Simulation summary

Formula & Case & Functional & Remark & Result \\
\hline
the reaction MoO2(acac)2* → MoO(acac)2* + O* on Mo(110) precovered with 9.1 O per nm² & 1.75 nm² cell, acac: acetylacetonate & RPBE//rev-vdW-DF2 & the saddle is mainly another motion than the bond's breaking & activation barrier from the adsorbed reactant 0.63 eV; energy of the transition state relative to the gas-phase reactant -0.69 eV \\
decomposition of surface-bound IrCl3 to surface-bound IrCl2 and Cl on Ir(111) with 7.8 coadsorbed CH3 per nm² & 1.03 nm² surface supercell & optB88-vdW//rev-vdW-DF2 & the same calculation in rev-vdW-DF2 missed its lab check on clean surfaces' barriers & activation barrier from the adsorbed reactant 0.50 eV; energy of the transition state relative to the gas-phase reactant -1.44 eV; energy of the transition state less that on the clean surface, both relative to the gas 2.77 eV \\
Al(C2H5)F_ads → Al(C2H5)_ads + F_ads on aluminum-terminated NiAl(100) & - & rev-vdW-DF2 & this method missed its lab check & activation barrier from the adsorbed reactant 0.38 eV \\
reaction Rh(C2H4)2(Cp)* → Rh(C2H4)2* + (Cp)* on Rh(211) precovered with 7.9 O per nm² & 1.78 nm² surface supercell & rev-vdW-DF2 & this method missed its lab check on clean surfaces' barriers; the layer rearranges into a higher form than its reference, and a lower one may exist; an adsorbate's ring lies on the surface, and has nearly left its metal; an adsorbed state may be short-lived; only an estimate, as no saddle converged; the top lies below the separated reactants or products & activation barrier from the adsorbed reactant -0.02 eV \\
reaction N2H4* → 2 NH2* on Ru(10-15) precovered with 1.2 chd per nm² & 1.69 nm² cell, chd: 1,3-cyclohexadiene & r2SCAN+rVV10//rev-vdW-DF2 & the same calculation in rev-vdW-DF2 missed its lab check on clean surfaces' barriers & activation barrier from the adsorbed reactant 0.31 eV; reverse activation barrier from the separately adsorbed products 2.98 eV \\
Al–CH3CH(CH2)CH3 bond scission in adsorbed Al(CH3CH(CH2)CH3)2(EtCp) giving Al(CH3CH(CH2)CH3)(EtCp)* + CH3CH(CH2)CH3* on RuAl(100) with Al termination & - & optB88-vdW//rev-vdW-DF2 & the same calculation in rev-vdW-DF2 missed its lab check; an adsorbate's ring lies on the surface, and has nearly left its metal & activation barrier from the adsorbed reactant 0.48 eV \\